Computed values

The loosely packed step along the [11-2] direction on the (111) facet of nickel disilicide (Fm-3m fluorite type, unreconstructed surface, step height of one layer) was studied in RPBE on rescaled PBEsol geometries (remark: not checked against measurements; not resolved from the numerical error), where its prefactor A of the repulsive energy per unit length A/w² between steps a distance w apart equals -226 meV Å.